compound; space group; case; functional; remark; result
gas-phase reaction HfCl3(NMe2) → HfHCl3 + MeN=CH2; -; -; transition-state theory on r2SCAN-D4//PBE0-D3(BJ); "not checked against measurements; the saddle lies below the separated products"; "log10 k_uni (s⁻¹) in the high-pressure limit at 200 °C -7.9; log10 k_uni (s⁻¹) in the high-pressure limit at 300 °C -4.2; log10 k_uni (s⁻¹) in the high-pressure limit at 400 °C -1.6"
amorphous 4:2:3 indium-gallium-zinc oxide; -; "O atom (neighbours Ga at 1.94 Å (which has 5 O), Zn at 1.96 Å (4 O), In at 2.21 Å (6 O), In at 2.25 Å (5 O); 2.45 Å from the defect) at an O vacancy (charge 0; the missing O was bonded to 3 In and 1 Zn; nearest metals In at 1.9 Å, In at 2.2 Å, Zn at 2.3 Å, In at 2.3 Å and Zn at 3.2 Å)"; LAK with a full core hole on r2SCAN geometries; "such values missed their lab check; a learned potential made the glass; it may ionize in a larger cell"; "ΔE_onset (O K-edge XAS, relative to the same atom without the defect) -0.22 eV; ΔE_centroid (O K-edge XAS, relative to the same atom without the defect) -0.01 eV"
diamond cubic elemental silicon; No. 227; complex formed by the vacancy and a Li interstitial, N↑ − N↓ equivalent to 2 μB at q = -1 and 1 μB at q = -2; DD-r2SCAN; "the spin is unsure; such barriers missed their lab check, and real ones can be far lower"; "classical e⁻ capture barrier (CCD curve crossing, q_initial = -1) 0.00 eV; activation barrier for capture of an electron at charge -1, Marcus model 0.00 eV; Marcus barrier for hole capture in charge state -2 1.06 eV"
the gas-phase reaction TaCl3(NH2)2 → TaCl2(NH2)2 + Cl; -; -; a collision-limit estimate on CCSD(T)//PBE0-D3(BJ); not checked against measurements; "log10 of an upper bound on the high-pressure rate constant in s⁻¹ at 200 °C -25.5; log10 of an upper bound on the high-pressure rate constant in s⁻¹ at 300 °C -18.0; log10 of an upper bound on the high-pressure rate constant in s⁻¹ at 400 °C -12.8"
gaseous WH3⁺; -; quintet, rearranged, cation of: tungsten trihydride; ωB97X-D3(BJ); a ground state's spin is unsure; "charge on the W atom from Hirshfeld population analysis (HPA) 0.82 e; least positive Hirshfeld charge at a single H center -0.04 e; maximum Hirshfeld partial charge among the H atoms 0.12 e; W Hirshfeld spin population 3.84; lowest Hirshfeld spin population on a single H atom 0.03; maximum Hirshfeld atomic spin population for H 0.07"
rhombohedral aluminium trifluoride; -; Ni substituting for Al; r2SCAN with HSE06 band edges; "a further charge may be stable; this method missed its lab check"; "maximum stable charge state 1 e; lowest charge state that is stable -1 e"
OH-terminated α-cristobalite SiO2(101) (single silanols, 4.9 OH/nm²); -; "bis(ethylcyclopentadienyl)ruthenium adsorbed on a full inhibitor layer of (dimethylamino)trimethylsilane (bound by SiMe3(NMe2) + H* → SiC3H9* + C2H7N; 2.5 per nm²), supercell area of 1.63 nm²"; transition-state theory on HSE06-D3(BJ)//r2SCAN+rVV10; "not checked against measurements; with estimated vibrations"; "log10[k_des,mol (s⁻¹)] at 150 °C 11.4; log10[k_des,mol (s⁻¹)] at 250 °C 12.8"
NiAl (CsCl structure) Σ3 (112)[1-10] STGB containing Mo substituted for Ni; -; 1.24 at/nm² of solute; r²SCAN; not checked against measurements; E_seg at the most stable site vs. the same site type in bulk NiAl (negative if bound) -0.44 eV
amorphous 2:2:1 indium-gallium-zinc oxide; -; pristine structure; LAK ΔSCF on r2SCAN geometries; "such values missed their lab check; a learned potential made the glass"; "change in the mean binding-energy difference O 1s less Ga 2p (relative to crystalline β-Ga2O3, mean over 8 quenched samples) -0.28 eV; change in the mean binding-energy difference O 1s less Ga 2p (relative to crystalline β-Ga2O3, lowest of 8 quenched samples) -0.40 eV; change in the mean binding-energy difference O 1s less Ga 2p (relative to crystalline β-Ga2O3, highest of 8 quenched samples) -0.21 eV; 1-standard-deviation spread of the change in the mean oxygen 1s minus gallium 2p binding energy difference over 8 quenched samples 0.05 eV; change in the mean binding-energy difference O 1s less In 3d (relative to crystalline In2O3, mean over 8 quenched samples) 0.08 eV; change in the mean binding-energy difference O 1s less In 3d (relative to crystalline In2O3, lowest of 8 quenched samples) -0.01 eV"
zirconium-alloyed rutile TiO2 containing 1 Zr in place of Ti per 8 formula units; -; (101)-oriented film fully strained on IrO2, P-1 symmetry, axes of the ideal rutile cell, monodomain at 0 K and fixed strain; LDA; "the same calculation in r2SCAN+rVV10 missed its lab check; a very soft mode makes the permittivity uncertain normal to the film; for one orientation of the dopants; its symmetry isn't settled; undoped rutile TiO2 comes out much too soft"; "lower bound on the mean static permittivity 210; lower bound on the static permittivity normal to the film 320; lower bound on the static permittivity along a 280; static permittivity in the b direction 170; static dielectric constant along c 257"
amorphous In-Ga-Zn oxide (In:Ga:Zn = 1:3:2); -; "Ga atom (bonded to 5 O; 3.46 Å from the defect) at interstitial H (charge -1; as H on metal; nearest metals Ga at 1.6 Å, Zn at 1.8 Å, Ga at 3.0 Å, Ga at 3.3 Å and Zn at 3.4 Å)"; r²SCAN; "not checked against measurements; a learned potential made the glass; usually not the lowest form at this charge; without the cell's charged background, about 0.2 eV higher per unit of positive charge; with the core hole its sign may differ"; "ΔE_B(Ga 1s, initial state) with respect to the pristine-film Ga average -0.25 eV; defect-induced initial-state shift in the Ga 1s binding energy of the same atom 0.02 eV"
the gas-phase dissociation RuH2F2 → RuHF2 + H; -; -; r2SCAN-D4//ωB97X-D3(BJ); not checked against measurements; bond strength (BDE, 0 K) 2.51 eV
hydroxyl-terminated α-Al2O3(0001), 15.3 bridging OH per nm²; -; "reaction O-H* + O-GaMe2* → (O)2GaMe* + CH4 (later ligand exchange; following O-H* + GaMe3 → O-GaMe2* + CH4; the grafted Ga is bonded to one O and one OH of the surface), surface supercell of 1.37 nm²"; transition-state theory on RPBE//r2SCAN+rVV10; r2SCAN+rVV10 missed its lab check on barriers; "log10 of the rate coefficient for crossing the barrier, in s⁻¹, at 100 °C -1.9; log10 of the rate coefficient for crossing the barrier, in s⁻¹, at 200 °C 1.3; log10 of the rate coefficient for crossing the barrier, in s⁻¹, at 300 °C 3.4; log10 of the rate coefficient for crossing the barrier, in s⁻¹, at 400 °C 4.9"
amorphous In-Ga-Zn oxide (In:Ga:Zn = 1:1:2); -; "O atom (bonded to 2 In and 1 Zn; 3.18 Å from the defect) at interstitial H (charge -1; as a hydroxyl; nearest metals Zn at 2.4 Å, Zn at 2.4 Å, Zn at 2.5 Å, Ga at 2.8 Å and In at 3.0 Å)"; HSE06 on r2SCAN geometries; "such values missed their lab check; a learned potential made the glass; it may ionize in a larger cell; metals trap two of the electrons, and in HSE06 such forms are almost never as stable as charge +1"; C_Q(¹⁷O) 5.54 MHz
clean Pt(111); -; reaction MoOCl4 → MoOCl3* + Cl*, 1.07 nm² slab cell, gas phase at 10 Pa; transition-state theory on r2SCAN+rVV10; "this method missed its lab check on sticking probabilities; an upper limit; its electronic state is in doubt; no saddle was found"; log10 of the reactive sticking coefficient at 250 °C 0.0
interfacial H in the Cu(111)/N-TaN(0001) coincidence interface (N-terminated TaN, WC structure type); -; A = 0.66 nm² per solute, coincidence lattice of 4:3 surface meshes, azimuthal rotation 30°, TaN strained by -0.6% and -0.6%; PBEsol; "the same calculation in r2SCAN missed its lab check; an idealized interface, with no sites tried inside the TaN; the fracture surfaces are metastable"; effect of solute on work of separation, per solute atom, Rice-Wang (positive = cohesion-enhancing, negative = embrittling), TaN-side fracture surface carrying the solute -1.62 eV
elemental ruthenium (Ru); No. 194; C interstitial at the 1/3⟨11-20⟩{1-100} edge dislocation, b = 1/3⟨11-20⟩, line direction [0001], slip plane (1-100), one defect per 8.5 Å of dislocation line; r2SCAN on PBEsol geometries; this method missed its lab check in other metals; binding energy to the dislocation (positive = attractive) 1.58 eV
the gas-phase dissociation OsO2F2 → OsO2F + F; -; -; r2SCAN-D4//ωB97X-D3(BJ); not checked against measurements; bond strength (BDE, 0 K) 3.57 eV
molybdenum monophosphide (MoP); No. 187; Ru interstitial; r²SCAN; -; "Bader charge on Ru -0.72 e; local magnetic moment on Ru 0.0 Bohr magnetons; V_rel 21.1 Å^3; nearest Ru–P separation 2.13 angstrom; nearest Ru–Mo separation 2.61 angstrom"
an O vacancy near the interface of amorphous HfO2 on amorphous Al2O3; -; 5.2 Å into the amorphous HfO2 from interface 2, at a site bonded to 4 Hf; TASK; "one site in one model; the same calculation in HSE06 missed its lab check"; "effective U for charge state 0 1.05 eV; effective U for charge state -1 0.49 eV"
a-HfO2 functionalized with OH at 6.7 groups/nm²; -; "O atom (bonded to H and C; donating an H bond to O) of intact adsorbed EtCOOH, areal coverage of 0.84 per square nanometer"; r2SCAN ΔSCF on r2SCAN+rVV10 geometries; "not checked against measurements; one small patch, and a learned potential made the glass"; "core-level O 1s binding-energy shift (relative to O bonded to H and C in gaseous EtCOOH) -1.73 eV; initial-state part of the O 1s shift (relative to O bonded to H and C in gaseous EtCOOH) 0.08 eV; final-state (screening) part of the O 1s shift (relative to O bonded to H and C in gaseous EtCOOH) -1.81 eV"
bare Cu(111) versus methylated amorphous SiO2 (SiOCH model) with 2.8 Si-CH3 per nm² and 1.4 OH per nm²; -; "initial uptake of TiBr4 after the inhibitor (dimethylamino)trimethylsilane (100 Pa; a full layer wherever it stays), under 10 Pa of precursor"; transition-state theory on optB88-vdW//r2SCAN+rVV10 (no better than guessing on published processes); "r2SCAN+rVV10 missed its lab check on sticking probabilities; first steps on ideal surfaces, not a film's selectivity; one patch of a glass that a learned potential made; the limits are for a further step that takes 1 s or no time; the slab may have a lower form; this approach missed its lab check on selectivity; uptake on Cu(111) is rough"; "lower bound on the orders of magnitude by which uptake is faster on Cu(111) than on SiOCH at 250 °C 2.9; lower bound on the orders of magnitude by which uptake is faster on Cu(111) than on SiOCH at 400 °C -0.5; lower bound on the orders of magnitude by which uptake is faster on Cu(111) than on SiOCH at 550 °C -2.6; upper limit of the log10 uptake-rate ratio Cu(111)/SiOCH at 250 °C 7.0; upper limit of the log10 uptake-rate ratio Cu(111)/SiOCH at 400 °C 6.3; upper limit of the log10 uptake-rate ratio Cu(111)/SiOCH at 550 °C 5.8"
non-crystalline RuO2 skin on Ru(0001) carrying 3.8 OH groups per nm² (native oxide of ruthenium, modelled); -; reaction O-H* + MoF6 → O-MoF5* + HF, supercell area of 1.57 nm²; optB88-vdW//r2SCAN+rVV10; "not checked against measurements; a structure isn't fully relaxed; its electronic state is in doubt; one patch of a glass that a learned potential made; the reference surface relaxed to a lower form"; "final-state energy with products adsorbed, relative to reactants at infinite separation -1.33 eV; overall reaction energy, separated reactants to separated products -0.67 eV"
reaction Mo((CH3)3CNH)(NH2)* → Mo((CH3)3CN)(NH2)* + H* on Mo/N-terminated β-Mo2N(001); -; -; rev-vdW-DF2; the barrier may be too low, as DFT didn't follow the whole path; "length of the breaking N-H bond in the transition state 1.43 angstrom; absolute value of the transition-state imaginary frequency, frozen slab 1256 cm-1; net Bader charge of the adsorbate at the transition state -0.52 e; ZPE(TS) − ZPE(reactant state) -0.18 eV"
bare NiSi(010), in the setting Pnma, whose b is the shortest axis; -; "surface Ni atom (bonded to 4 Si, and to Cl of the adsorbate; 0.2 Å above the adsorbate-free surface's top heavy atom) beside reacted TaCl5 (split into Cl3Ta (on Ni and Si) and 2 × Cl (on Si)), coverage 0.89 per nm²"; r2SCAN ΔSCF on r2SCAN+rVV10 geometries; "its lab check passed, but had no case like this; the thin slab distorts; the surface is metastable, as it has a lower form; its calibration, in a metal, may not carry over; other products may be lower"; Ni 2p3/2 core-electron binding energy (CEBE) from E_F on a scale anchored to one measured line 852.89 eV
amorphous 2:1:1 indium-gallium-zinc oxide; -; "Ga atom (bonded to 4 O; 3.61 Å from the defect) at interstitial H (charge +1; as a hydroxyl; nearest metals Ga at 2.4 Å, In at 2.7 Å, In at 2.8 Å, Ga at 2.9 Å and Zn at 3.0 Å)"; LAK on r2SCAN geometries; "such values missed their lab check; a learned potential made the glass"; ⁷¹Ga QCC (C_Q) -18.9 MHz
interstitial hydrogen in amorphous gallium zinc oxide (Ga:Zn = 5:1); -; H attached to both Zn (1.72 Å) and Ga (1.75 Å), 2.50 Å from the closest O, charge state q = -1; r²SCAN; "a learned potential made the glass; this method's wavenumbers just missed their lab check"; "ω_max of H (harmonic) 1514 cm-1; Bader charge on H -0.47 e"
polar orthorhombic (Pca21) Hf0.5Zr0.5O2 with B on 6.25% of the cation sites and compensating vacancies on 1.56% of the O sites; -; stress-free, one quasi-random Hf15Zr15B2O63 cell; r2SCAN+rVV10; -; "effective coordination number of O 3.1; mean bond distance of O to its bonded neighbours 2.058 angstrom"
sixth intermediate in the aqueous cleavage of the Si-N bond of Si(NH2)F2-NHSiH3 (a cluster model of silicon nitride) by water (helped by H3PO4); -; "3 further explicit waters, etchant at 1 mol/L, associative path; at this point: adduct"; B3LYP-D4/C-PCM; -; Si–N distance to the leaving group 1.947 angstrom
substitutional Co on the Ru site at the Σ5(310)[001] symmetric tilt grain boundary of CsCl-type RuAl; -; 3.55 at/nm² of solute; LDA; -; magnetic moment at the Co solute site 1.25 Bohr magnetons
MIM structure with a monoclinic HfO2(010) dielectric and TiN(001) electrodes; -; "O atom (bonded to 3 Hf at 2.08 to 2.23 Å; 2.3 Å from the defect's centre; 3.6 Å into the monoclinic HfO2(010) from the electrode's outer plane) at H on O's site (1.8 Å into the monoclinic HfO2(010) from the electrode's outer plane) in a stack"; r2SCAN ΔSCF; "atoms' shifts narrowly missed their lab check; one small model of the interface; the stack has a lower, rebuilt form; the oxide's binding energies are probably too high"; BE(O 1s) from the Fermi level after calibration against a single measured line 531.14 eV
gaseous TiI⁻; -; triplet, anion of: titanium monoiodide; r2SCAN-D4//ωB97X-D3(BJ); the singlet is spin-contaminated, so the true gap is probably about twice this; relative electronic energy of the singlet (triplet = 0) 0.54 eV